(101) face of low cristobalite (SiO2) bearing 4.9 Cl atoms per nm², etch step (*O)3SiCl + HF(g) + H2O(g) → (*O)2SiClF + *OH + H2O(g) (HF breaking the Si-O back bond, with H2O as the proton's relay), 1.63 nm² cell; HSE06-D3(BJ)//r²SCAN+rVV10 with a ωB97M-V cluster correction (remark: r2SCAN+rVV10 missed its lab check on barriers); activation barrier relative to the adsorbed reactants: 0.97 eV; barrier height relative to the separated reactants: 0.26 eV